When TaNbO5 [Cm] is calculated with DFT-LDA (remark: doubtful: it includes the strain energy of another functional's geometry), the mixing enthalpy with respect to C2/m Ta2O5 and C2/m Nb2O5 is 3.144 meV per atom.